Computed values

Task: estimate the TASK result for V_O near the SiO₂/relaxed Si₀.₂₅Ge₀.₇₅(001) interface (distance to interface 1 = 3.1 Å, in a-SiO₂, Si coordination number 2) (remark: one site in one model; one charge is only metastable; not converged with the cell's size; the same calculation in HSE06 missed its lab check).
Answer: +2/+1 trap level above the Si₀.₂₅Ge₀.₇₅ valence band edge -1.05 eV, +2/0 trap level above the Si₀.₂₅Ge₀.₇₅ valence band edge -1.94 eV and +1/0 trap level above the Si₀.₂₅Ge₀.₇₅ valence band edge -2.83 eV